At the PBE0-D3(BJ)//ωB97X-D3(BJ) level, the gas-phase dissociative ionization e⁻ + RuCpCl(CO)2 → RuCpCl(CO) + CO⁺ + 2 e⁻ (remark: not checked against measurements) shows a thermochemical threshold at 0 K of 15.67 eV. According to CCSD(T)//ωB97X-D3(BJ), electron ionization of gaseous HfF(NH2) with neutral loss of HfF to leave NH2⁺ and 2 free electrons (remark: not checked against measurements; the spin-orbit correction may lower a closed shell slightly too much) has a thermochemical threshold at 0 K of 15.57 eV. At the PBE0-D3(BJ)//ωB97X-D3(BJ) level, dissociative electron attachment to gas-phase SiFClBr yielding SiFCl⁻ + Br (remark: not checked against measurements) shows a thermochemical threshold at 0 K of 1.34 eV. At the B2GP-PLYP-D3(BJ)//ωB97X-D3(BJ) level, the gas-phase dissociative ionization e⁻ + Ir(Me-amd)(C2H4)2 → Ir(Me-amd)(C2H4) + C2H4⁺ + 2 e⁻ (Me-amd: N,N'-dimethylacetamidinato) (remark: not checked against measurements) shows a thermochemical threshold at 0 K of 12.57 eV. According to ωB97M-V//ωB97X-D3(BJ), the reaction RhCl(PF3)(g) + e⁻ → RhCl⁻(g) + PF3(g) (remark: not checked against measurements; a ground state's spin is unsure; spin-contaminated) has a thermochemical threshold at 0 K of 0.12 eV. According to ωB97M-V//ωB97X-D3(BJ), the GaCl(NH2)⁺ + NH2 + 2e⁻ channel in electron ionization of gas-phase GaCl(NH2)2 (remark: not checked against measurements) has a thermochemical threshold at 0 K of 11.18 eV. At the B2GP-PLYP-D3(BJ)//ωB97X-D3(BJ) level, electron ionization of gaseous Mo(C2H4)(CO)5 with neutral loss of Mo(C2H4)(CO)4 to leave CO⁺ and 2 free electrons (remark: not checked against measurements) shows a thermochemical threshold at 0 K of 15.55 eV. According to B2GP-PLYP-D3(BJ)//ωB97X-D3(BJ), the gas-phase dissociative ionization e⁻ + Si2H4 → Si2H3⁺ + H + 2 e⁻ (parent molecule: disilene) (remark: not checked against measurements) has a thermochemical threshold at 0 K of 10.76 eV. According to ωB97M-V//ωB97X-D3(BJ), the gas-phase dissociative electron attachment e⁻ + BrF4 → BrF3⁻ + F (remark: not checked against measurements) has a thermochemical threshold at 0 K of -2.23 eV. At the r²SCAN-D4//ωB97X-D3(BJ) level, the gas-phase dissociative ionization e⁻ + Al(OiPr) → Al + OiPr⁺ (rearranged) + 2 e⁻ (remark: not checked against measurements) shows a thermochemical threshold at 0 K of 10.56 eV. At the B2GP-PLYP-D3(BJ)//ωB97X-D3(BJ) level, the gas-phase dissociative electron attachment e⁻ + MeCH=NH → CH3CHN⁻ + H (parent molecule: ethanimine) (remark: not checked against measurements) shows a thermochemical threshold at 0 K of 3.14 eV. According to PBE0-D3(BJ)//ωB97X-D3(BJ), the gas-phase ion-pair formation e⁻ + MeNHNH2 → NHMe⁺ (rearranged) + NH2⁻ + e⁻ (parent molecule: methylhydrazine) (remark: not checked against measurements) has a thermochemical threshold at 0 K of 8.18 eV. At the B2GP-PLYP-D3(BJ)//ωB97X-D3(BJ) level, the gas-phase dissociative electron attachment e⁻ + AsH2(vinyl) → AsH(vinyl)⁻ + H (remark: not checked against measurements) shows a thermochemical threshold at 0 K of 1.67 eV. At the r²SCAN-D4//ωB97X-D3(BJ) level, the electron-induced dipolar dissociation of gaseous ZnCl2(OH2) into Cl⁻ and ZnCl(OH2)⁺ (remark: not checked against measurements) shows a thermochemical threshold at 0 K of 7.83 eV. According to r²SCAN-D4//ωB97X-D3(BJ), the gas-phase dissociative electron attachment e⁻ + SiCpMe2 → SiMe2⁻ + Cp (remark: not checked against measurements) has a thermochemical threshold at 0 K of 1.51 eV. According to r²SCAN-D4//ωB97X-D3(BJ), the gas-phase dissociative electron attachment e⁻ + Mo(NtBu)(NMe2) → Mo(NMe2)⁻ + NtBu (remark: not checked against measurements) has a thermochemical threshold at 0 K of 4.22 eV. According to PBE0-D3(BJ)//ωB97X-D3(BJ), the gas-phase dissociative electron attachment e⁻ + TaO2F → TaOF + O⁻ (remark: not checked against measurements) has a thermochemical threshold at 0 K of 5.31 eV. According to CCSD(T)//ωB97X-D3(BJ), F-atom loss on electron ionization of gaseous CHF=CF (products: CHFC⁺ + F + 2 e⁻) (parent molecule: 1,2-difluorovinyl radical) (remark: not checked against measurements) has a thermochemical threshold at 0 K of 15.35 eV. According to PBE0-D3(BJ)//ωB97X-D3(BJ), F⁺ fragment ion production via e⁻ + PFBr2 → PBr2 + F⁺ + 2e⁻ in the gas phase (remark: not checked against measurements) has a thermochemical threshold at 0 K of 22.14 eV. At the r²SCAN-D4//ωB97X-D3(BJ) level, electron ionization of gaseous AlH(SH) with neutral loss of AlH to leave SH⁺ and 2 free electrons (remark: not checked against measurements) shows a thermochemical threshold at 0 K of 13.30 eV. According to PBE0-D3(BJ)//ωB97X-D3(BJ), the gas-phase dissociative ionization e⁻ + AlH3(OMe2) → AlH3⁺ + Me2O + 2 e⁻ (remark: not checked against measurements) has a thermochemical threshold at 0 K of 11.17 eV. At the CCSD(T)//ωB97X-D3(BJ) level, the gas-phase dissociative ionization e⁻ + HfOBr → HfBr⁺ + O + 2 e⁻ (remark: not checked against measurements) shows a thermochemical threshold at 0 K of 14.52 eV. At the r²SCAN-D4//ωB97X-D3(BJ) level, the gas-phase ion-pair formation e⁻ + IrH(chd) → IrH⁻ + chd⁺ + e⁻ (chd: 1,3-cyclohexadiene) (remark: not checked against measurements) shows a thermochemical threshold at 0 K of 9.67 eV. At the PBE0-D3(BJ)//ωB97X-D3(BJ) level, the gas-phase dissociative ionization e⁻ + Hf(MeCp)Me → Hf(MeCp)⁺ + CH3 + 2 e⁻ (remark: not checked against measurements; a ground state's spin is unsure) shows a thermochemical threshold at 0 K of 8.85 eV. According to PBE0-D3(BJ)//ωB97X-D3(BJ), the gas-phase dissociative ionization e⁻ + Mo(tBu)Cl5 → MoCl5 + tBu⁺ + 2 e⁻ (remark: not checked against measurements; the neutral has a lower form) has a thermochemical threshold at 0 K of 6.83 eV. According to ωB97M-V//ωB97X-D3(BJ), the gas-phase dissociative ionization e⁻ + GaH(NMe3) → GaH + NMe3⁺ + 2 e⁻ (remark: not checked against measurements) has a thermochemical threshold at 0 K of 8.29 eV. According to r²SCAN-D4//ωB97X-D3(BJ), the gas-phase dissociative ionization e⁻ + Te(OH)(OEt) → Te(OH)⁺ + OEt + 2 e⁻ (remark: not checked against measurements; a structure keeps a stray imaginary mode) has a thermochemical threshold at 0 K of 10.71 eV. At the ωB97M-V//ωB97X-D3(BJ) level, the gas-phase ion-pair formation e⁻ + Fe(dmbd) → Fe⁻ + dmbd⁺ + e⁻ (dmbd: 2,3-dimethylbutadiene) (remark: not checked against measurements) shows a thermochemical threshold at 0 K of 8.93 eV. At the r²SCAN-D4//ωB97X-D3(BJ) level, the gas-phase ion-pair formation e⁻ + V(NEtMe)4 → V(NEtMe)3⁻ + NEtMe⁺ (rearranged) + e⁻ (remark: not checked against measurements) shows a thermochemical threshold at 0 K of 7.83 eV. According to PBE0-D3(BJ)//ωB97X-D3(BJ), the gas-phase dissociative electron attachment e⁻ + Zn(tBu) → Zn + tBu⁻ (remark: not checked against measurements) has a thermochemical threshold at 0 K of 0.47 eV. At the PBE0-D3(BJ)//ωB97X-D3(BJ) level, the Co(SiH3)(CO)3⁺ + CO + 2e⁻ channel in electron ionization of gas-phase Co(SiH3)(CO)4 (remark: not checked against measurements; the double hybrid and the other functionals disagree) shows a thermochemical threshold at 0 K of 8.95 eV. At the ωB97M-V//ωB97X-D3(BJ) level, the gas-phase dissociative ionization e⁻ + Cu(acac)(C2H4) → Cu(acac) + C2H4⁺ + 2 e⁻ (acac: acetylacetonato) (remark: not checked against measurements) shows a thermochemical threshold at 0 K of 11.73 eV.